Computed values

low-density amorphous InGaZnO₄ (4.75 g/cm³), O atom (bonded to 2 Ga and 1 Zn; 3.45 Å from the defect) at interstitial H (charge -1; as H on metal; nearest metals In at 1.7 Å, Ga at 2.8 Å, Ga at 3.5 Å and Zn at 3.7 Å) / r²SCAN (remark: not checked against measurements; a learned potential made the glass; usually not the lowest form at this charge; without the cell's charged background, about 0.2 eV higher per unit of positive charge; with the core hole its sign may differ) / initial-state O 1s binding-energy shift (relative to its element's mean in the defect-free film) 0.04 eV / initial-state O 1s binding-energy shift (relative to the same atom without the defect) -0.20 eV